Computed values

reaction Ru(EtCp)(dmpd)* + O* → Ru(dmpd)* + cyclo[C(CH2CH3)(O)CHCHCHCH]* on Ru(0001), dmpd: 2,4-dimethylpentadienyl | rev-vdW-DF2 (remark: this method missed its lab check; an adsorbed state has a lower form, perhaps behind a barrier; a lower path, on which other bonds change too, may exist; a lower minimum lies just before the saddle; only an estimate, as no saddle converged) | Ea relative to separately adsorbed reactants: 2.44 eV
surface reaction Mo(acac)2(ads) + O(ads) → Mo(CH3C(O)CC(CH3)O)(acac)(ads) + OH(ads) on Mo(110), acac: acetylacetonate | RPBE//rev-vdW-DF2 (remark: the barrier may be too low, as DFT didn't follow the whole path) | Ea relative to separately adsorbed reactants: 1.73 eV